Computed values

bare Ta(110), surface Ta atom (bonded to 10 Ta, and to Cl and W of the adsorbate; 0.1 Å above the adsorbate-free surface's top heavy atom) beside the adsorbed product of the step WCl4* → WCl3* + Cl* (earlier: WCl5 dissociates at its bond to Cl), coverage 0.81 per nm² by r2SCAN+rVV10 (remark: the product may have lower forms) -> shortest bond length Ta-Ta 2.79 Å, longest bond length Ta-Ta 3.48 Å, bond length Ta-Cl (to the adsorbate) 2.64 Å, bond length Ta-W (to the adsorbate) 2.69 Å